First-principles data

At the transition-state theory on rev-vdW-DF2//r2SCAN+rVV10 (no better than guessing on published processes) level, the initial uptake of HfCl4 after the inhibitor acetylacetone (enol) (100 Pa; a full layer wherever it stays) on uncovered W(110) vs. NH2/NH-terminated amorphous Si3N4 (4.3 and 4.3 per nm² respectively) (10 Pa precursor partial pressure) (remark: this method missed its lab check on sticking probabilities; first steps on ideal surfaces, not a film's selectivity; one patch of a glass that a learned potential made; the limits are for a further step that takes 1 s or no time; the slab has a lower form; this approach missed its lab check on selectivity; uptake on Si3N4 may be too high; uptake on W(110) is rough) shows a lower limit of the common logarithm of the W(110)-to-Si3N4 uptake-rate ratio at 150 °C of -18.6, a lower limit of the common logarithm of the W(110)-to-Si3N4 uptake-rate ratio at 250 °C of -18.5, a lower limit of the common logarithm of the W(110)-to-Si3N4 uptake-rate ratio at 350 °C of -18.3, an upper bound for the uptake rate on W(110) relative to that on Si3N4, as log10, at 150 °C of -10.7, an upper bound for the uptake rate on W(110) relative to that on Si3N4, as log10, at 250 °C of -9.6 and an upper bound for the uptake rate on W(110) relative to that on Si3N4, as log10, at 350 °C of -8.8.